Calculated properties

crystal  method  valence band discontinuity ΔE_v (positive if higher in the film) [eV]  conduction band discontinuity ΔE_c (positive if higher in the film) [eV]
rhombohedral Al2O3(01-12)/BeS(110) junction  r2SCAN+rVV10 with HSE06 band edges  -2.96  1.15
I-42m Cu2ZnGeSe4(103) on I-42d AgAlS2(103)  r2SCAN+rVV10 with HSE06 band edges  1.36  -1.04